Q: What does r²SCAN+rVV10 give for HfCl4 adsorbed on a full inhibitor layer of trimethoxy(phenyl)silane (bound by SiPh(OMe)3 + H* → SiC8H11O2* + CH4O; 2.5 per nm²), less one molecule per cell, on amorphous HfO$_{2}$ film surface with an areal OH density of 6.7/nm² (1.19 nm² cell) (remark: one patch of a glass that a learned potential made; the reference layer relaxed to a lower form)?
A: The shortest Cl–Hf distance between the molecule and the surface (Cl in the molecule, Hf in the surface) is 2.59 Å, the shortest Hf–O distance between the molecule and the surface (Hf in the molecule, O in the surface) is 2.06 Å, the Hf height of the precursor above the pristine layer's top heavy atom is -4.3 Å and the net charge of the adsorbed molecule by Bader charge analysis is -0.16 e.

Q: What does r2SCAN give for tetragonal (P42/nmc) ZrO2 with N on 3.12% of the anion sites and H on 3.12% of the anion sites (stress-free, Zr32O60N2H2 cell) (remark: not checked against measurements)?
A: The shortest edge length of the pseudo-cubic unit cell is 5.089 Å, the median of the three pseudocubic lattice parameters is 5.096 Å and the maximum pseudocubic lattice parameter is 5.208 Å.

Task: estimate the r²SCAN ΔSCF on r²SCAN+rVV10 geometries result for a surface Al atom (bonded to 3 O, and to C of the adsorbate; 0.3 Å above the adsorbate-free surface's top heavy atom) beside intact adsorbed thiophene on pristine α-Al$_{2}$O$_{3}$(0001) (coverage 0.73 per nm²) (remark: its lab check passed, but had no case like this).
Answer: Al 2p3/2 chemical shift referenced to the substrate's own Al 2p3/2 line -0.18 eV, Al 2p3/2 core-level shift excluding final-state screening, relative to the same line of the substrate -0.36 eV and final-state component of the Al 2p3/2 CLS (referenced to the substrate line) 0.18 eV

Task: estimate the HSE06 on r²SCAN geometries result for an ordered alloy with Sn on 1 of 8 Ge sites in Ge (space group Fd-3m) (neutral Ge7Sn cell of symmetry P-43m, in tension along [111], other stresses relaxed) (remark: not checked against measurements; a rough estimate, from a coarse k-mesh; earlier instabilities weren't tested).
Answer: estimated ideal tensile strength σ$_{ideal}$ at the r2SCAN peak-stress strain 13.9 GPa

Q: What does r²SCAN+rVV10 give for the (0001) face of 4H-SiC, each outermost silicon atom capped by one OH, after exchanging 3.1 OH per square nanometer for chlorine (0.98 nm² cell) (remark: on the hexagonally stacked one of this polytype's two terraces; the starting surface has a lower form)?
A: The number of broken back bonds per cell is 0.0.

Q: What does r²SCAN+rVV10 give for a free-standing (111) slab of polar orthorhombic (Pca21) ZrO$_{2}$ with 10 cation layers (polar axis c, with 1 × (OH⁻ added on the positive face and H⁺ added on the negative face) per 46 Å² cell) (remark: not checked against measurements)?
A: The effective coordination number (ECoN) of cation layer 1 from the positive polar face is 6.0, the effective coordination number (ECoN) of cation layer 2 from the positive polar face is 6.7, the effective coordination number (ECoN) of cation layer 3 from the positive polar face is 6.8, the effective coordination number (ECoN) of cation layer 4 from the positive polar face is 6.8, the effective coordination number (ECoN) of cation layer 5 from the positive polar face is 6.8 and the effective coordination number (ECoN) of cation layer 6 from the positive polar face is 6.8.

Task: estimate the HSE06 on r²SCAN geometries result for a Ga atom (bonded to 4 O; 3.58 Å from the defect) at interstitial H (charge -1; as H on metal; nearest metals Ga at 1.7 Å, Ga at 1.8 Å, Ga at 3.2 Å, Ga at 3.3 Å and Ga at 3.6 Å) in non-crystalline Ga-Zn oxide of metal composition Ga:Zn = 2:1 (remark: such values missed their lab check; a learned potential made the glass; usually not the lowest form at this charge; includes a lasting rearrangement of the glass; the sign means little, as η is near 1).
Answer: ⁷¹Ga quadrupole coupling C_Q (eQV_zz/h) 12.5 MHz

Q: What does HSE06 (partly with r²SCAN force constants) + T-matrix and Boltzmann transport give for the Mg interstitial in cubic GaAs (charge +2, no free-carrier scattering) (remark: the same calculation in r2SCAN missed its lab check on dopants that give free carriers; the defect's scattering is probably a little low)?
A: The κ$_{lat}$(300 K) at a defect concentration of 1×10¹⁷ cm⁻³ is 46.2 W m⁻¹ K⁻¹, the phonon thermal conductivity at 300 K and a defect density of 1 × 10¹⁸ cm⁻³ is 45.9 W m⁻¹ K⁻¹, the k$_{L}$ (300 K, defect conc. 1e19 cm⁻³) is 43.6 W m⁻¹ K⁻¹, the lattice contribution to the thermal conductivity at 300 K with 1 × 10²⁰ defects per cm³ is 32.2 W m⁻¹ K⁻¹ and the κ$_{ph}$ (T = 300 K, n$_{def}$ = 1 × 10²¹ cm⁻³) is 16.6 W m⁻¹ K⁻¹.

Q: What does r²SCAN+rVV10 give for wurtzite GaN with Ca on 12.5% of the cation sites and compensating vacancies on 4.17% of the N sites (stress-free, one quasi-random Ga42Ca6N46 cell, uniform polarization reversal through the layered hexagonal structure)?
A: The average anion displacement relative to the cations is 1.167 Å and the average effective charge carried by an anion during switching is -2.99 e.

Task: estimate the rev-vdW-DF2 on r²SCAN+rVV10 geometries result for the reaction Si-C + H2S → Si-SH + H-C of one molecule with one Si-C bond in hydrogenated amorphous SiCN with 39 atomic percent hydrogen (simulated as Si$_{36}$N$_{22}$C$_{28}$H$_{54}$) (at one 1.89 Å bond picked for a low transition state and for a low product, with the attacked Si bonded to 1 H, 1 N and 2 C, and the leaving C to 1 H and 3 Si at angles of 90°, 110° and 146° to the bond) (remark: barely checked against measurements; the glass is a bond-switching model; probably about 0.2 eV too low, to judge by coupled cluster on molecules).
Answer: transition-state energy relative to the gas-phase molecule and pristine glass 1.11 eV and activation energy relative to the molecule's lowest-energy state next to the bond 1.58 eV

Q: What does transition-state theory on r²SCAN+rVV10 give for the reaction Ru(EtCp)2 → C14H17Ru* + H* (by C-H scission; Ru(EtCp)2 = bis(ethylcyclopentadienyl)ruthenium) at a full inhibitor layer of (dimethylamino)trimethylsilane (bound by SiMe3(NMe2) + H* → SiC3H9* + C2H7N; 2.5 per nm²) on disordered RuO$_{2}$ layer on Ru(0001), with 3.8 OH per nm² (a model of ruthenium's native oxide) (1.57 nm² cell, gas at 10 Pa) (remark: not checked against measurements; a product has no bond to the surface, and might desorb; from a constrained structure, not a true saddle; one patch of a glass that a learned potential made; with estimated vibrations)?
A: The log10 of the backward rate constant (s⁻¹) at 250 °C is 9.3.

Q: What does r²SCAN on r²SCAN+rVV10 geometries give for a C atom (in CHCl3MoO2; bonded to H and 2 O) of the adsorbed product of the step O-MoCl4* + HCOOH → O-MoCl3(O2CH)* + HCl (earlier: MoCl5 binds at O-H and loses Cl as HCl) on low-cristobalite SiO$_{2}$ (101) facet terminated by single silanols at 4.9/nm² (coverage 0.61 per nm²) (remark: the product may have lower forms; less sure, as electrons probably drifted into a level that the hole pulls down)?
A: The Bader atomic charge q(C) in the core-hole final state, hole charge counted is 0.45 e, the local spin magnetic moment on C in the core-hole state is 0.14 Bohr magnetons and the Bader electrons gained by the adsorbate upon core-hole creation (overestimates the charge transfer) is 0.19.

Q: What does RPBE//PBE0-D3(BJ) give for the gas-phase reaction Mo2F10 → 2 MoF5 (remark: not checked against measurements; a ground state's spin is unsure)?
A: The enthalpy of dissociation at 298 K is 35.9 kJ/mol.

Q: What does transition-state theory with Eckart tunneling on r²SCAN-D4//ωB97X-D3(BJ) give for the gas-phase reaction Si(CH3)3(NHSi(CH3)3) + cyclo[OSiH2OSiH2] → Si(CH3)3(NHSiH2OSiH2OSi(CH3)3) (second reactant: a molecular model of a siloxane ring of two Si; surface modeled: silica) (remark: not checked against measurements)?
A: The log10 of the high-pressure-limit rate constant (cm³ molecule⁻¹ s⁻¹) at 100 °C is -23.4, the log10 of the high-pressure-limit rate constant (cm³ molecule⁻¹ s⁻¹) at 200 °C is -22.0, the log10 of the high-pressure-limit rate constant (cm³ molecule⁻¹ s⁻¹) at 300 °C is -21.0 and the log10 of the high-pressure-limit rate constant (cm³ molecule⁻¹ s⁻¹) at 400 °C is -20.3.

Q: What does PBE0-D3(BJ) give for the gas-phase reaction SnH2(OMe2) → SnH2 + Me2O (remark: not checked against measurements)?
A: The bond strength as the dissociation enthalpy at T = 298 K is 62.2 kJ/mol and the reaction entropy at a temperature of 298 K and a pressure of 1 bar is 130 J/(mol K).

Q: What does optB88-vdW//rev-vdW-DF2 give for the reaction Al(CH3CH(CH2)CH3)3(g) + RuCp2(g) → RuAl(s) + 2 CpH(g) + 3 CH3C(CH2)CH3(g) + 1/2 H2(g) (remark: this method missed its lab check, putting depositions too far uphill)?
A: The ΔE$_{rxn}$ (electronic) is 0.90 eV, the reaction free energy ΔG(T = 200 °C, p$_{i}$ = 1 bar for each gas) is -2.14 eV, the reaction free energy ΔG(T = 300 °C, p$_{i}$ = 1 bar for each gas) is -2.71 eV and the reaction free energy ΔG(T = 400 °C, p$_{i}$ = 1 bar for each gas) is -3.28 eV.

Task: estimate the RPBE on r²SCAN+rVV10 geometries result for one W atom on a free-standing 1H-MoS$_{2}$ sheet with an O impurity on one S site of the upper surface (remark: the same calculation in r2SCAN+rVV10 missed its lab check; the atom pulls one of the sheet's from its place).
Answer: energy at the penetration transition state, referenced to the free atom 0.09 eV and energy change from an adatom on the pristine sheet to the transition state for crossing the sheet 1.40 eV

Q: What does r2SCAN give for an O atom (bonded to 1 In, 1 Ga and 1 Zn at 1.85 to 2.07 Å) in InGaZnO$_{4}$ (amorphous, quench rate = 270 K/ps) (defect-free, quenched sample 5) (remark: such values missed their lab check; a learned potential made the glass)?
A: The ¹⁷O quadrupole coupling C_Q (eQV_zz/h) is 4.43 MHz and the electric-field-gradient (EFG) asymmetry η is 0.16.

Q: What does RPBE-D3(0) on r²SCAN+rVV10 geometries give for one F atom on free-standing graphene with a six-atom hole (one ring) whose 6 rim atoms each carry one H (remark: r2SCAN+rVV10 missed the one such barrier measured; the top is no saddle, but the path's highest minimum; only between two bound sites, not for getting free; partly strain, at r2SCAN+rVV10's lattice constant)?
A: The permeation barrier across the sheet relative to the landing site is 0.00 eV.

Task: estimate the transition-state theory with Eckart tunneling on PW6B95-D3(BJ)//ωB97X-D3(BJ) result for the gas-phase oxidative addition Rh(acac)(cod) + NH3 → RhH(acac)(NH2)(cod) (acac: acetylacetonate, cod: 1,5-cyclooctadiene) (remark: the same calculation in ωB97M-V missed its lab check on rates; may be far slower at low pressure).
Answer: log10 of the high-pressure-limit rate constant (cm³ molecule⁻¹ s⁻¹) at 100 °C -38.0, log10 of the high-pressure-limit rate constant (cm³ molecule⁻¹ s⁻¹) at 200 °C -32.8, log10 of the high-pressure-limit rate constant (cm³ molecule⁻¹ s⁻¹) at 300 °C -29.3 and log10 of the high-pressure-limit rate constant (cm³ molecule⁻¹ s⁻¹) at 400 °C -26.9

Task: estimate the binary-encounter-Bethe (BEB) theory on Hartree-Fock orbitals with an ωB97M-V threshold result for gaseous TaCl2(OEt) (name: dichloro(ethoxo)tantalum) (remark: not checked against measurements; Hartree-Fock's electronic state may differ from DFT's; spin-contaminated).
Answer: total cross section for ionization by electron impact at 8 eV 0.293 Å², total cross section for ionization by electron impact at 10 eV 0.891 Å², total cross section for ionization by electron impact at 12 eV 1.40 Å², total cross section for ionization by electron impact at 15 eV 2.98 Å², total cross section for ionization by electron impact at 20 eV 6.86 Å² and total cross section for ionization by electron impact at 30 eV 12.2 Å²

Q: What does rev-vdW-DF2 give for Ti(CH$_{3}$)Cl$_{3}$ adsorbed on TiN(100) exposing both N and Ti atoms?
A: The ZPE change on adsorption is 0.04 eV, the net Bader charge of the adsorbate is -0.83 e, the ΔWF on adsorption, 1.07 nm² per adsorbate is 0.98 eV and the highest unscaled harmonic adsorbate frequency ω$_{max}$ is 3004 cm-1.

Task: estimate the rev-vdW-DF2 result for the band of the Ge-H stretch of GeH bonded to Ge and two Si (one mode per cell) at the reacting site after the step SiH2Cl2(g) → SiHCl2* + H* (at the two atoms of one dimer (bare Ge and bare Ge)) on Si(001)-2×1 surface without adsorbates (2.4 nm² cell) (remark: the product may have lower forms).
Answer: wave number (harmonic) 1982 cm-1

Q: What does PBEsol on r²SCAN+rVV10 geometries give for an MFM capacitor at V = 0 (film: Pca21 Hf$_{0.5}$Zr$_{0.5}$O$_{2}$ (111), both electrodes: Ru (0001)) (6 cation planes thick, ordered alloy, hcp Ru strained to fit the film, abrupt single-domain model, polarization counted from cubic fluorite, with 1/2 O removed and 1/2 F added for each outermost cation at its top interface, polarized away from the top interface) (remark: not checked against measurements)?
A: The E$_{z}$ in the film (+z along the out-of-plane polarization) is 2.8 MV/cm.

Q: What does LDA give for wurtzite GaN co-doped with Ca (4.17% of cation sites) and Hf (4.17% of cation sites) (stress-free, one quasi-random Ga44Ca2Hf2N48 cell) (remark: not checked against measurements)?
A: The static dielectric constant in the c-plane, strain-clamped is 10.07 and the κ$_{33}$ (static, fixed strain) is 11.43.

Task: estimate the rev-vdW-DF2 on r²SCAN+rVV10 geometries result for the reaction P=O + NH3 → P(NH2)-OH of one molecule with one P=O bond in BPSG (Si$_{28}$B$_{6}$P$_{4}$O$_{75}$ model, Si:B:P = 14:3:2) (at one 1.45 Å bond picked as typical, with the attacked P bonded to O at 1.45, O at 1.56, O at 1.56 and O at 1.58 Å, and the double bond's O to 1 P) (remark: not checked against measurements; the glass is a bond-switching model; other bonds change too).
Answer: initial-state energy (molecule next to the bond) referenced to the free gas and the bare glass 0.14 eV

Q: What does HSE06 give for an O vacancy in amorphous In-Ga oxide (In:Ga = 1:2) (32 sampled sites that can trap electrons, Fermi level at the conduction band minimum) (remark: a learned potential made the glass; not checked against measurements)?
A: The proportion of sites with a stable charge of 0 is 53 % and the proportion of sites with a stable charge of +2 is 47 %.

Q: What does r²SCAN+rVV10 give for w-Al$_{0.75}$Sc$_{0.25}$N:In with In at 8.33% of cation sites (stress-free, one quasi-random Al32Sc12In4N48 cell, uniform polarization reversal through the layered hexagonal structure) (remark: this method missed its lab check; real films switch at far lower fields)?
A: The forward-switching intrinsic E$_{c}$, from the steepest gradient of the energy–polarization path is 19.7 MV/cm and the ideal coercive field from the steepest point of the switching energy profile, backward is 18.6 MV/cm.

Task: estimate the rev-vdW-DF2 result for the reaction Al(CH3)3* → Al(CH3)2* + CH3* on Al/Ni-terminated NiAl(110) precovered with 3.7 (Cp) per nm² (1.64 nm² cell) (remark: this method missed its lab check on clean surfaces' barriers; the barrier may be too high, as the path starts above the reactants' lowest state; the saddle has no imaginary mode on a rigid slab; the saddle is mainly another motion than the bond's breaking).
Answer: energy of the activated complex relative to the reactant in the gas phase 0.57 eV

Task: estimate the HSE06 on r²SCAN geometries result for an O atom (bonded to 1 In and 3 Zn; 3.41 Å from the defect) at interstitial H (charge -1; as H on metal; nearest metals Zn at 1.7 Å, In at 1.8 Å, In at 2.7 Å, Zn at 3.3 Å and In at 3.4 Å) in amorphous phase of In-Ga-Zn-O with 1:3:6 cation stoichiometry (remark: such values missed their lab check; a learned potential made the glass; usually not the lowest form at this charge).
Answer: ¹⁷O quadrupole coupling C_Q (eQV_zz/h) -2.04 MHz

Q: What does r2SCAN give for 2D NbOBr$_{2}$ (monolayer, NbOI$_{2}$ prototype) (at +4% strain along the metal-oxygen chain axis with the other axis held, uniform polarization reversal at fixed lattice) (remark: not checked against measurements)?
A: The switching barrier is 208.48 meV per 8-atom cell.

Q: What does harmonic transition-state theory on RPBE//rev-vdW-DF2 give for the dissociation step *CHC → *CH + *C on the (321) facet of Mo?
A: The decadic logarithm of the forward rate coefficient in s⁻¹ at 200 °C is -1.0, the decadic logarithm of the forward rate coefficient in s⁻¹ at 300 °C is 1.5, the decadic logarithm of the forward rate coefficient in s⁻¹ at 400 °C is 3.3 and the log₁₀(k_−1/s⁻¹), reverse step, per site with θ = 1 for each reacting adsorbate, T = 300 °C is 3.6.